Within DFT-r2SCAN, a substitutional Sb impurity at the Mg site in ScMgKN<sub>2</sub> (P-4m2, no. 115) (1 in 8) (remark: doubtful: it includes the strain energy of another functional's geometry) is found to have a ΔE<sub>sub</sub> of 3.5 eV.
A substitutional P impurity at the Si site (site 5 of 5) in ordered Sn<sub>0.25</sub>Ge<sub>0.125</sub>Si<sub>0.625</sub> (R3m, no. 160) (1 in 20) was studied in DFT-PBEsol (remark: doubtful: it includes the strain energy of another functional's geometry), where its ΔE<sub>sub</sub> equals 0.3 eV.